Simulation summary

Q: What does HSE06+D3 give for PtSb2S4 (P4/ncc)?
A: The calculated least direct gap is 1.19 eV and the density is 5.79 g/cm³.

Q: What does HSE give for Ti2Tl2O7 (Fd-3m)?
A: The calculated least direct gap is 1.00 eV, the calculated band gap with spin-orbit coupling is 0.69 eV, the density is 7.99 g/cm³ and the energy above competing phases is 99 meV/atom.